DFT results

Task: estimate the r2SCAN-D4//PBE0-D3(BJ) result for the gas-phase reaction IrCl(CO)2 + SiH4 → IrH(CO)2 + SiH3Cl (remark: not checked against measurements).
Answer: reaction enthalpy at 298 K 37.0 kJ/mol

Q: What does RPBE + transition-state theory with r2SCAN vibrations give for cubic AlOs (Pm-3m) (no deviation from stoichiometry) (remark: the same calculation in r2SCAN missed its lab check on diffusion in compounds; uses lower magnetic states in which it wasn't relaxed; a lower path may exist)?
A: The Arrhenius activation energy at 300 °C of the net-transport (not tracer) diffusivity of Al is 4.85 eV, the log10 of the net-transport (not tracer) diffusivity of Al in cm²/s at 100 °C is -63.9, the log10 of the net-transport (not tracer) diffusivity of Al in cm²/s at 300 °C is -41.1 and the log10 of the net-transport (not tracer) diffusivity of Al in cm²/s at 400 °C is -34.8.

Q: What does ωB97M-V without VV10//ωB97X-D3(BJ) give for gaseous Si(NC4H8) (name: (pyrrolidino)silicon)?
A: The dipole moment is 2.48 D.

Q: What does RPBE at r2SCAN's lattice give for the fluorine-hydrogen pair (F_O–H_i) in monoclinic HfO2 (charge 0, at a 3-fold site of O, C1 symmetry, local vibrational mode: the highest of 3)?
A: The harmonic wavenumber is 1442 cm-1.

Task: estimate the r2SCAN meta-GGA result for interstitial C in TiAl3 (I4/mmm) (under 1 bar each of CH4 and H2, if no compound forms) (remark: not checked against measurements; beyond the dilute limit, so only a formal value).
Answer: log10 of the solubility in C atoms per host atom (800 °C) -1.0

Task: estimate the HSE06 (relaxed in HSE06) result for molecular O2 at an interstitial site in a-InGaZnO4 generated with a cooling rate of 270 K/ps (adjacent to a void, where the charge 0 state is a triplet O2 molecule with no metal bound to either O) (remark: a learned potential made the glass; not checked against measurements, and a related check on crystals missed; one site in one model).
Answer: transition level below conduction band (0/-2) 0.67 eV, transition level below conduction band (0/-1) 1.02 eV and transition level below conduction band (-1/-2) 0.32 eV

Task: estimate the harmonic transition-state theory on r2SCAN+rVV10//rev-vdW-DF2 result for the reaction Al(Cp)* → Al* + (Cp)* on Al-terminated θ-CuAl2(001) precovered with 10.9 Al per nm² (surface cell area 1.46 nm²) (remark: the same calculation in rev-vdW-DF2 missed its lab check on clean surfaces' barriers).
Answer: log10 of the reaction probability per collision from the gas (300 °C) 0.0

Task: estimate the r2SCAN on r2SCAN+rVV10 geometries result for the reaction Al-O + H2O → Al-OH + H-O of one molecule with one Al-O bond in amorphous Zr2Al2O7 (at one 1.81 Å bond picked as typical, with the attacked Al bonded to 5 O, and the leaving O to 1 Al and 2 Zr at angles of 112° and 133° to the bond) (remark: barely checked against measurements; a learned potential made the glass; other bonds change too; probably about 0.2 eV too low, to judge by coupled cluster on molecules; the search is unsure in glasses with a metal; includes the molecule's move from another atom, where it may react more easily; the attacked bond doesn't fully break; a higher saddle may lie on the way).
Answer: activation barrier (from the molecule's lowest state beside the bond) 0.43 eV

Task: estimate the ωB97M-V//ωB97X-D3(BJ) result for the gas-phase dissociative electron attachment e⁻ + Ru(dmbd)(CO)3 → Ru(dmbd)(CO)2⁻ + CO (dmbd: 2,3-dimethylbutadiene) (remark: not checked against measurements).
Answer: thermochemical threshold energy at 0 K 0.51 eV

Task: estimate the HSE06 + Boltzmann transport with a constant mean free path result for orthorhombic GaNi2Lu6 (Immm) (crystal structure from r²SCAN, cell edges a, b, c in order of increasing length) (remark: the same calculation in r2SCAN missed its lab check; a component's sign depends on the scattering that is assumed).
Answer: ordinary weak-field Hall coefficient at 295 K (negative if electron-like) (field along a) -5.58 ×10⁻¹⁰ m³/C, ordinary weak-field Hall coefficient at 295 K (negative if electron-like) (field along b) 19.8 ×10⁻¹⁰ m³/C, ordinary weak-field Hall coefficient at 295 K (negative if electron-like) (field along c) -1.28 ×10⁻¹⁰ m³/C and ordinary weak-field Hall coefficient at 295 K (negative if electron-like) (averaged over directions) 4.31 ×10⁻¹⁰ m³/C

Task: estimate the ωB97M-V/C-PCM//B3LYP-D4 result for Si–H bond scission by HF(aq) in the Si(GeH3)3–H cluster model of SiGe (microsolvated by 3 extra waters, 1 mol/L etchant, associative route) (remark: this method missed its lab check).
Answer: Gibbs energy of the reactant complex relative to the separated reactants (25 °C) 45.2 kJ/mol, Gibbs energy of the intermediate relative to the separated reactants (adduct, 25 °C) 104.1 kJ/mol, Gibbs energy of the second transition state relative to the separated reactants (Si-H breaks and H transfer, 25 °C) 97.0 kJ/mol and Gibbs energy of the product complex relative to the separated reactants (25 °C) -24.7 kJ/mol

Task: estimate the rev-vdW-DF2//r2SCAN+rVV10 result for the reaction Zn* + F* + H(Me2amd)(g) → Zn(Me2amd)* + HF(g) (Me2amd = N,N'-dimethylacetamidinate) at a top Zn atom (originally bonded to 5 F) on ZnF2(110) slab (1.65 nm² surface cell) (remark: not checked against measurements).
Answer: reaction energy of the ligand's uptake -0.24 eV

Task: estimate the ωB97M-V//ωB97X-D3(BJ) result for gaseous GaCpMe2 (name: (cyclopentadienyl)dimethylgallium).
Answer: change in the cation's energy on relaxing from the neutral's geometry -0.57 eV

Q: What does RPBE//rev-vdW-DF2 give for decomposition of surface-bound SiI to I* and Si* on Si-terminated NbSi2 (10-12) (remark: a pose with a barely broken bond is lower; the saddle is mainly another motion than the bond's breaking)?
A: The activation barrier from the adsorbed reactant is 0.56 eV.

Task: estimate the RPBE//rev-vdW-DF2 result for CH2 on Mo(321) (remark: the same calculation in rev-vdW-DF2 missed its lab check).
Answer: formation energy (against CH4(g) and H2(g)) 0.76 eV

Task: estimate the transition-state theory on r2SCAN+rVV10 result for the reaction Ru(tmm)(CO)3 → Ru(tmm)(CO)2* + CO* (Ru(tmm)(CO)3 = tricarbonyl(trimethylenemethane)ruthenium) at a full inhibitor layer of trichloro(propyl)silane (bound by Si(nPr)Cl3 → SiC3H7Cl2* + Cl*; 1.7 per nm²) on pristine (100) surface of TiN (in-plane cell area 1.78 nm², pressure of the gas 10 Pa) (remark: not checked against measurements; from a constrained structure, not a true saddle; with estimated vibrations).
Answer: Arrhenius activation energy of the reaction from the adsorbed state (250 °C) 1.62 eV, log10 of the prefactor of the reaction from the adsorbed state in s⁻¹ (250 °C) 13.1, log10 of the rate constant of the reaction from the adsorbed state in s⁻¹ (250 °C) -2.5, log10 of the reverse rate constant in s⁻¹ (250 °C) 1.2 and log10 of the forward rate per site in s⁻¹, ignoring the reverse reaction (250 °C) -6.5